Simulation summary

Compound & Space group & Method & Result \\
\hline
MnScSi & P-62m & r2SCAN & maximum on-site magnetic moment 3.39 Bohr magnetons; volume magnetization μ0M 0.00 T; absolute value of the spin polarization at EF 0.0 %; magnetic energy difference ΔE = E_other − EFM (lowest-energy other order) -71 meV per magnetic atom \\
BBe2N4P & I-4 & r2SCAN & mass per unit volume 3.33 g/cm³; formation energy ΔEcp relative to the most competing phases 30 meV per atom; cohesive energy per atom 5.73 eV per atom \\